compound  space group  theory  result
monoclinic C16H10  P2_1/c, no. 14  r2SCAN+rVV10 shifted to the HSE06 gap  589 nm refractive index for polarization 13° off the c-axis 1.61; refractive index at 589 nm for light polarized along b 2.43; RI at 589 nm (vibration direction 26° from a) 2.68
Na2ZnPo2  Ibam  r2SCAN+rVV10 shifted to the HSE06 gap  n (E ∥ a, λ = 589 nm) 3.12; refractive index at 589 nm for light polarized along b 3.20; index of refraction along c at a wavelength of 589 nm 3.30
tetragonal HfCrSr2O6  I4/m, no. 87  r2SCAN+U shifted to the HSE06 gap  refractive index at 589 nm (E ⊥ c) 2.34; index of refraction along c at a wavelength of 589 nm 2.10
monoclinic NiZnP4O12  C2/c, no. 15  r2SCAN+U shifted to the HSE06 gap  n (λ = 589 nm, E nearly ⊥ bc) 1.64; refractive index at 589 nm for light polarized along b 1.65; 589 nm refractive index for polarization 8° off the c-axis 1.66